DFT-PBEsol predicts that a Cl substitutional on Se in a sheet of Ta2PtS4Se2 (sublattice concentration 1/10) has a work function of 5.1 eV. SevenNet-l3i5 (machine-learned potential) predicts that a N substitutional on O (site 1 of 5) in Ti4Sr4O11 [Pmm2, orthorhombic] (sublattice concentration 1/22) has a substitution energy of 2.8 eV. HISS+SOC gives the PtZr2Ge (010) surface [P2_1/m, monoclinic] (d_slab = 7.8 Å) a density of states within about 0.2 eV of the Fermi level of 0.452 states/eV per atom. MS-PBEl gives the IrFe3 (100) surface [Pmmn, orthorhombic] (d_slab = 6.0 Å) (remark: doubtful: it includes the strain energy of another functional's geometry) a surface energy of 2.7 J/m2. rVV10 predicts that a nanosheet of V2O5 [P2_1/c, monoclinic] (layer number N = 1) has a cleavage energy of 0.4 J/m2. r2SCAN+SOC predicts that a Zn substitutional on Ge in GaMo4GeC2 [P-6m2, hexagonal] (sublattice concentration 1/4) has a density of states within about 0.4 eV of the Fermi level of 0.525 states/eV per atom. DFT (LDA) gives a Bi substitutional on Ti (8-fold site) in hexagonal Ti5Si3 (sublattice concentration 1/30) a density of states within about 0.4 eV of the Fermi level of 0.788 states/eV per atom. HLE16 gives a Mg substitutional on Na in GaNaSi [P-3m1, trigonal] (sublattice concentration 1/18) a calculated widest gap near the Fermi level of 0.747 eV and a calculated gap between filled and empty levels of 0.000 eV. DSH predicts that a P substitutional on N in WNa5NO4 [Cmc2_1, orthorhombic] (sublattice concentration 1/4) has a calculated widest gap near the Fermi level of 5.215 eV and a calculated gap between filled and empty levels of 5.215 eV. DFT-PBEsol gives the V3C2 (010) surface [Cmcm, orthorhombic] (d_slab = 13.9 Å) a surface energy of 4.1 J/m2. DFT-HSE06 gives the Li5NBr2 (010) surface [Immm, orthorhombic] (d_slab = 14.9 Å) a calculated band gap of 2.1 eV. DD-r2SCANH predicts that AlSc5YN7 [Cm, monoclinic] has a calculated widest gap near the Fermi level of 1.256 eV and a calculated gap between filled and empty levels of 1.256 eV. r2SCAN+SOC predicts that a neutral La vacancy (site 4 of 5) in MgLa12In3 [P4/mmm] (32-atom cell) has a density of states within about 0.4 eV of the Fermi level of 1.238 states/eV per atom. MACE-MPA-0 (machine-learned potential) predicts that Pd4Cu5 [I4/mmm] has an elastic constant C44 of 85.01 GPa, a Poisson's ratio (Hill average) of 0.350, a longitudinal speed of sound in a polycrystal of 4.562 km/s, a transverse speed of sound in a polycrystal of 2.192 km/s and an elastic Debye temperature of 306.9 K. DFT-HSE06 predicts that a Sn substitutional on Al (site 3 of 3) in Al5Sc4Ba [P4/mmm, tetragonal] (sublattice concentration 1/20) has a density of states within about 0.4 eV of the Fermi level of 0.457 states/eV per atom. r2SCAN+SOC predicts that Na substituting for Si in Zr2Si [I4/mcm] (1 in 8) has a density of states within about 0.4 eV of the Fermi level of 0.590 states/eV per atom. DFT-PBEsol gives Al3Ag3Ti2 [Pmmm, orthorhombic] a density of states within about 0.4 eV of the Fermi level of 0.707 states/eV per atom. DFT-HSE06 gives a Bi substitutional on Zr in a sheet of ZrHfS2Se2 (x_Bi = 16.7%) a work function of 6.8 eV. PET-OMat-S (machine-learned potential) gives a Cd substitutional on Na in Na2RbCsS2 [P4mm, tetragonal] (sublattice concentration 1/8) a substitution energy of 1.7 eV. DFT-r2SCAN gives a neutral Mo vacancy in a sheet of CoTeMoO6 (36-atom cell) (remark: not the ground state; doubtful) an electron affinity of 4.9 eV. PET-OMat-S (machine-learned potential) gives Cu4PtCo [P-3m1, trigonal] a volume of 13 Å³/atom. BLYP gives the Al2NiLu (001) surface [Cmcm, orthorhombic] (d_slab = 10.2 Å) (remark: doubtful: it includes the strain energy of another functional's geometry) a surface energy of 1.4 J/m2. HISS gives the (110) surface of Zr2MnRh [P4/mmm] (4.5 Å film) (remark: doubtful: it includes the strain energy of another functional's geometry) a surface energy of 2.6 J/m2. HISS gives Hf3Si2 [P4/mbm] a density of states within about 0.4 eV of the Fermi level of 0.464 states/eV per atom.